DFT results

Compound	Symmetry	Functional	Result	experiment
Ca8Rh2In	C2, no. 5	r²SCAN	Ca-3d N(E_F) per eV per Ca atom 0.44; Rh-4d N(E_F) per eV per Rh atom 0.21; In-5s N(E_F) per eV per In atom 0.034; In-5p N(E_F) per eV per In atom 0.97	-
LiAgSe	Pmn21, no. 31	HSE	calculated direct band gap 1.52 eV; calculated E_g (with SOC) 1.51 eV	-
Sc5ZrAl2	Pbam	r²SCAN	largest spin magnetic moment in an atom-centered sphere 0.41 μB; energy of the lowest competing magnetic order relative to the lowest altermagnetic order -20 meV per magnetic atom	-
UCo2	Fd-3m, no. 227	r²SCAN	calculated density 14.5 g/cc	density 13.83 g/cm³ (C15)
Ca2MgNpO6	P21/c, no. 14	r2SCAN+U	μ_0M_s 0.092 T	-
Mn3Cr5O16	Cm, no. 8	r2SCAN+U	Mn-3d N(E_F) per eV per Mn atom 0.051; Cr-3d N(E_F) per eV per Cr atom 0.55; O-2p N(E_F) per eV per O atom 0.21	-
La5NiSn2	Pbam, no. 55	r²SCAN	CIELAB lightness L* 76; color coordinate a* 1; CIE b* 3; chroma in the CIE L*a*b* colour space 3	-
LiPbNpCl6	P-31c, no. 163	r2SCAN+U	E_form -1.95 eV per atom	-
YMgSe2	R3m, no. 160	r²SCAN	interband contribution to ε_2 at 3 eV 3.2; interband contribution to ε_2 at 5 eV 7.2	-
Sc5HfZr2	Pbam	r²SCAN	volume-specific absorption cross-section σ_abs/V of a small sphere in H₂O (400–700 nm) 20 μm²/μm³; volume-specific absorption cross-section σ_abs/V of a small sphere in H₂O (700–1350 nm) 5.7 μm²/μm³	-
ErZn12	I4/mmm, no. 139	r²SCAN	unscreened plasma frequency 5.94 eV; Fermi velocity v_F (rms) 10.9 ×10⁵ m/s; ρ_0 × λ 15.8 ×10⁻¹⁶ Ω m²; minimum unscreened plasma frequency 5.21 eV; ω_p,max 7.19 eV; product of resistivity and electron mean free path along the most favourable axis 11.1 ×10⁻¹⁶ Ω m²	-
Ba2IrPt3Sn4	P-4m2, no. 115	r²SCAN	interband contribution to ε_2 at 3 eV 6.2; interband contribution to ε_2 at 5 eV 7.2	-